Computed values

the gas-phase reaction NH2CH2CH2NH2 → CH2CHNH2 + NH3 was studied in optB88-vdW//PBE0-D3(BJ) (remark: not checked against measurements), where its enthalpy of reaction at 298 K equals 20.6 kJ/mol.
Ir(CH2CHCH2)3(ads) → Ir(CH2CHCH2)2(CH2CHCH)(ads) + H(ads) on the Ir(111) surface was studied in rev-vdW-DF2 (remark: this method puts whole depositions too far uphill), where its reaction energy with each species adsorbed separately equals -2.76 eV.
Within DFT-r2SCAN, a +2 charged peroxide defect (self-trapped holes) in amorphous Ga2O3 (in the few-Å vicinity of a VBM O atom, initially threefold coordinated by Ga (1.87, 1.98, 2.07 Å)) (remark: a learned potential made the glass; not checked against measurements, and a related check on crystals missed; one site in one model) is found to have a (2+/0) level's depth below the conduction band minimum of 1.98 eV and a (2+/0) level relative to the valence band maximum of 0.31 eV.
A Cl atom (in Cl3HHfInO2; bonded to Hf; one of 2 alike) of the adsorbed product of the step In-O-H* + HfCl4 → In-O-HfCl3* + HCl (earlier: InMe3 binds at O-H and loses Me as CH4, then H2O replaces the grafted group's Me with OH, releasing CH4 (twice)) on low-cristobalite SiO2 (101) facet terminated by single silanols at 4.9/nm² (adsorption density 0.61 nm⁻²) was studied in r2SCAN on r2SCAN+rVV10 geometries (remark: the product may have lower forms), where its Q_Bader of Cl (ground state) equals -0.64 e, its net Bader charge of the core-ionized chlorine atom, core-hole charge included equals 0.09 e, its core-hole-induced increase in the adsorbate's Bader electron count (overestimates CT) equals 0.09 and its spread of the Cl 2p3/2 initial-state shifts across like atoms (highest minus lowest) equals 0.06 eV.
the gas-phase dissociative electron attachment e⁻ + In(tBu)2 → In(tBu)⁻ + tBu was studied in PBE0-D3(BJ)//ωB97X-D3(BJ) (remark: not checked against measurements), where its reaction threshold energy from thermochemistry at 0 K equals 0.27 eV.
a free-standing (001) slab of monoclinic (P21/c) HfO2 with 6 cation layers (1x2 slab supercell without adsorbates) was studied in one-shot HSE06 on r2SCAN+rVV10 orbitals and geometries (remark: this method missed its lab check; the k-mesh can miss a band edge), where its ionization energy (IE) from the bulk VBM to the mean vacuum level of the two faces equals 8.80 eV.
HfCl4 on the 2×1 reconstructed Ge(100) surface terminated by one Cl per dimer atom (molecularly adsorbed at 0.78 per nm²) was studied in r2SCAN+rVV10, where its shortest bond from adsorbate Hf to surface Cl equals 2.96 Å and its largest change in Hf-Cl bond length on adsorption equals 0.114 Å.
the antipolar Pbca phase of ZrO2 with 6.25% Ge substitution on the cation sublattice (epitaxially strained to the (111) plane of the polar phase at -3% biaxial strain, in its own lowest-energy orientation, single Zr30Ge2O64 SQS) was studied in DFT (LDA) (remark: not checked against measurements), where its minimum pseudocubic lattice parameter equals 4.929 Å, its length of the middle pseudocubic axis equals 4.969 Å and its longest pseudocubic lattice parameter equals 5.146 Å.
Within DFT-PBEsol, Ca,O-codoped wurtzite AlN with 4.17% of the cation sites occupied by Ca and 4.17% of the anion sites by O (fully relaxed Al46Ca2N46O2 supercell, one special quasi-random structure) (remark: the same calculation in r2SCAN+rVV10 missed its lab check) is found to have an ε∞ (E ⊥ c) of 4.56 and a high-frequency dielectric constant parallel to the c axis of 4.78.
[NbO(OH)3(H2O)2](aq) + C2H5NO2 ⇌ [NbO(C2H4NO2)(OH)2(H2O)](aq) + 2 H2O (ligand, in any protonation state: glycinate) was studied in r2SCAN-D4/SMD//B3LYP-D4 with 12 explicit outer waters (remark: not checked against measurements, and ωB97M-V/SMD's mean absolute error on binding constants is 1.8 log units), where its base-10 logarithm of the equilibrium constant at 25 °C equals -0.4.
The Mn solute atom at the (111) surface of copper in Fm-3m (Mn substituting for a mid-terrace surface Cu atom on unreconstructed vicinal (332), close-packed B-type steps (triangular microfacet), terrace width 11.7 Å, one Mn per 7.6 Å of step) was studied in r2SCAN+rVV10 on rescaled PBEsol geometries, where its atomic magnetic moment of manganese equals 4.1 Bohr magnetons.
MoCl4 adsorbed on Mo(110) precovered with 10.7 O per nm² (1.12 nm² cell) was studied in optB88-vdW//rev-vdW-DF2 (remark: the same calculation in rev-vdW-DF2 missed its lab check on clean surfaces; it may split as it lands; a ligand has nearly left the adsorbed molecule; the layer has a lower arrangement that the search missed), where its energy of adsorption (negative = exothermic) equals -2.70 eV.
gaseous Mo(CO)5(PF3) (name: pentacarbonyl(trifluorophosphine)molybdenum) was studied in PBE0-D3(BJ)//ωB97X-D3(BJ) (remark: not checked against measurements), where its vertical IE equals 8.79 eV, its IP_ad equals 8.44 eV, its vertical electron affinity EA_v equals 0.39 eV, its adiabatic EA equals 0.78 eV and its anion vertical detachment energy equals 1.97 eV.
Within HSE06 on r2SCAN geometries, a Ga atom (bonded to 4 O at 1.83 to 1.94 Å) in amorphous InGaZnO4 of low density (5.53 g/cm³) (defect-free, quenched sample 3) (remark: such values missed their lab check; a learned potential made the glass) is found to have a ⁷¹Ga quadrupole coupling C_Q (eQV_zz/h) of 23.5 MHz.
Substitutional Bi in silicon (total magnetization (μB): 0 for q = +1, 1 for q = 0) was studied in DFT-HSE06 (remark: depends on the cell's size), where its configuration coordinate displacement ΔQ for the +1/0 transition equals 0.26 amu^½ Å and its max. atomic displacement, +1/0 equals 0.02 Å.
Within a collision-limit estimate on ωB97M-V//PBE0-D3(BJ), the gas-phase reaction Zr(OEt)4 → Zr(OEt)3 + OEt (remark: not checked against measurements) is found to have a log10 of an upper bound on the high-pressure rate constant in s⁻¹ at 200 °C of -30.2, a log10 of an upper bound on the high-pressure rate constant in s⁻¹ at 300 °C of -21.1 and a log10 of an upper bound on the high-pressure rate constant in s⁻¹ at 400 °C of -14.7.